crystal & space group & system & theory & result \\
\hline
Ge$_2$CO$_6$ & C222, orthorhombic & P = 7.5 GPa & DFT (r2SCAN) & m$_e$* 0.49 m0 \\
ordered BaHf$_{0.5}$Zr$_{0.5}$O$_3$ & P4/mmm, tetragonal & - & HSE06@PBE & calculated direct gap E$_g$,dir 5.389 eV \\